{"compound": "rutile TiO2", "space_group": "P42/mnm, No. 136", "system": "vanadium substitutional on titanium, under the most favorable growth conditions for the defect", "method": "r²SCAN with HSE06 band edges", "energy of formation for net charge +1 with the electron chemical potential at the VBM [eV]": -1.71, "energy of formation for net charge 0 with the electron chemical potential at the VBM [eV]": 0.13}
{"compound": "perovskite SnBaO3", "system": "hydrogen interstitial (H_{i}), under the most favorable growth conditions for the defect", "method": "r²SCAN with HSE06 band edges", "energy of formation for net charge 0 with the electron chemical potential at the VBM [eV]": 1.05}